formula	space group	functional	result
CrCo5	Amm2	r²SCAN	spontaneous magnetization 1.02 T; spin polarisation at the Fermi level -43 %
Co3Ni2Rh2	C2/m	r²SCAN	spontaneous magnetization 1.32 T; spin polarisation at the Fermi level -72 %
Co5B2P	I4/mcm	r²SCAN	spontaneous magnetization 0.92 T; spin polarisation at the Fermi level -26 %
CsNpI4	C2/c	r2SCAN+U	spontaneous magnetization 0.15 T
Y2CoSi2	C2/m	r²SCAN	spontaneous magnetization 0.16 T; spin polarisation at the Fermi level 27 %
Ni2Pd4Zn	C2/m	r²SCAN	spontaneous magnetization 0.28 T; spin polarisation at the Fermi level -69 %
CsCrTiF6	C2	r2SCAN+U	spontaneous magnetization 0.39 T
PaNpN2Se	I4mm	r²SCAN	spontaneous magnetization 0.50 T
Ni3Zn	Pm-3m	r²SCAN	spontaneous magnetization 0.39 T; spin polarisation at the Fermi level -57 %
CuIrAsO6	P-31c	r²SCAN	spontaneous magnetization 0.38 T; spin polarisation at the Fermi level -96 %
Y3InGe	Fmm2	r²SCAN	spontaneous magnetization 0.025 T; spin polarisation at the Fermi level 10 %
Ti2Mn3Ge	P63/mmc	r²SCAN	spontaneous magnetization 0.14 T; spin polarisation at the Fermi level 29 %